Task: estimate the rVV10 result for hafnium indium carbide MAX phase [No. 194].
Answer: longitudinal speed of sound 4.75 km/s, transverse speed of sound 2.85 km/s and Debye temperature 358 K
Experimentally, it has a Debye temperature of 330 K (211 MAX phase, calorimetric).

Task: estimate the HSE06+D3 result for MoI2 [Cmce].
Answer: calculated band gap 2.53 eV